Compound; Symmetry; Functional; Result
Ni2PaThAs2; P-3m1, trigonal; r²SCAN; "Bader volume averaged over Th sites 22.7 Å³; Bader volume averaged over Pa sites 20.3 Å³; Bader volume averaged over Ni sites 14.7 Å³; Bader volume averaged over As sites 20.4 Å³"
ScNaF4; P31, trigonal; r²SCAN; "Bader volume averaged over Na sites 8.7 Å³; Bader volume averaged over Sc sites 8.0 Å³; Bader volume averaged over F sites 14.4 Å³"
RuMn2MgC; P4/mmm, tetragonal; r²SCAN; "Bader volume averaged over Mg sites 5.7 Å³; Bader volume averaged over Mn sites 14.3 Å³; Bader volume averaged over Ru sites 21.6 Å³; Bader volume averaged over C sites 9.9 Å³"
Ga5CoNb; P4/mmm, tetragonal; r²SCAN; "Bader volume averaged over Nb sites 15.5 Å³; Bader volume averaged over Co sites 13.1 Å³; Bader volume averaged over Ga sites 15.5 Å³"
Zn7PdCa2; P-4m2, tetragonal; r²SCAN; "Bader volume averaged over Ca sites 14.4 Å³; Bader volume averaged over Pd sites 23.0 Å³; Bader volume averaged over Zn sites 18.9 Å³"
Zn3Mn; P63/mmc, hexagonal; r²SCAN; "Bader volume averaged over Mn sites 12.8 Å³; Bader volume averaged over Zn sites 14.4 Å³"
K3H3F2S2O8; C2, monoclinic; r²SCAN; "Bader volume averaged over K sites 19.7 Å³; Bader volume averaged over H sites 1.1 Å³; Bader volume averaged over S sites 3.6 Å³; Bader volume averaged over O sites 17.1 Å³; Bader volume averaged over F sites 17.5 Å³"
WV3; Fm-3m, cubic; r²SCAN; "Bader volume averaged over V sites 11.5 Å³; Bader volume averaged over W sites 21.6 Å³"
Bi4Y5S; I4/m, tetragonal; r2SCAN+rVV10; "Bader volume averaged over Y sites 17.1 Å³; Bader volume averaged over Bi sites 43.4 Å³; Bader volume averaged over S sites 32.0 Å³"
C38H16Cl8O4S4; P-1, triclinic; r2SCAN+rVV10; "Bader volume averaged over C sites 9.9 Å³; Bader volume averaged over H sites 5.8 Å³; Bader volume averaged over O sites 16.6 Å³; Bader volume averaged over S sites 24.0 Å³; Bader volume averaged over Cl sites 28.7 Å³"
HgS2O7; P21/c; r²SCAN; "Bader volume averaged over Hg sites 18.2 Å³; Bader volume averaged over S sites 3.8 Å³; Bader volume averaged over O sites 16.0 Å³"
Ba3MgSn2O9; P-3m1; r²SCAN; "Bader volume averaged over Ba sites 21.9 Å³; Bader volume averaged over Mg sites 4.6 Å³; Bader volume averaged over Sn sites 9.5 Å³; Bader volume averaged over O sites 13.6 Å³"